DFT results

According to HSE, Cs$_{2}$TiBr$_{5}$I (I4mm) has a computed smallest direct gap of 2.401 eV and a hole mass (harmonic mean over directions) of 1.018 m_e.
At the HSE level, the (100) surface of Nb3N (Pnma) (8.2 Å film) (remark: doubtful: it includes the strain energy of another functional's geometry) shows a surface energy of 2.51 J/m2.
According to HSE, a neutral Y monovacancy in YPdAs (P31m) (27 atoms per supercell) has a computed gap between filled and empty levels of 0.000 eV.
According to rev-vdW-DF2, a sheet of ordered In$_{0.5}$Ga$_{0.5}$Se (P3m1) (3 layers thick) has a hole mass (harmonic mean over directions) of 1.692 m_e.
According to r²SCAN, a neutral Sn monovacancy (site 2 of 2) in a sheet of NbSn$_{3}$S$_{8}$ (36 atoms per supercell) has a height between the outermost atoms of 3.134 Å, a mean outward shift of the defect site's first shell of neighbours of 0.168 Å and a largest shift of a host atom of 0.474 Å.
According to GGA-PBEsol, Ge$_{5}$S$_{6}$ (C2/m) has a mean distance from S to its 5 nearest neighbours of 2.588 Å.
At the HISS level, the (11-20) surface of LaScO3 (P-6m2) (17.8 Å film) shows an ionization potential of 6.25 eV.
According to OFR2, a neutral Ga-on-Ti antisite defect in Ti$_{2}$RhPtGa$_{2}$ (P-6m2) (36 atoms per supercell) has a density of states within about 0.4 eV of the Fermi level of 0.614 states/eV per atom.
At the GGA-PBEsol level, NbPd (P4/mmm) shows a formation energy of -0.33 eV/atom.
At the SevenNet-0+D3(BJ) (machine-learned potential) level, ordered ZnS$_{0.8}$Se$_{0.2}$ (I-4) shows a volume of 20.1 Å³/atom.
According to r²SCAN, a neutral Li interstitial in Al2S3 (R-3) (70-atom cell, Al-rich) has a formation energy of -0.22 eV.
At the vdW-DF3-opt1 level, Ti$_{3}$S$_{4}$Te$_{2}$ (C2/m) shows a density of states within about 0.4 eV of the Fermi level of 0.391 states/eV per atom.